Calculated properties

Q: What does r²SCAN give for oxygen vacancy with incorporated nitrogen near the interface between amorphous HfO2 and the amorphous InGaZn4O7 beneath it (0.2 Å from interface 1 on the amorphous HfO2 side) (remark: one site in one model; shallow levels aren't counted; the passivant doesn't stay bonded at the defect; a nearby site is lower; a lower state of another sort isn't counted; includes a wider rearrangement of the stack; a more oxidized form may be more stable)?
A: The stable charge state at the a-InGaZn4O7 VBM is 5 e and the stable charge state with the Fermi level at the conduction band minimum of a-InGaZn4O7 is 2 e.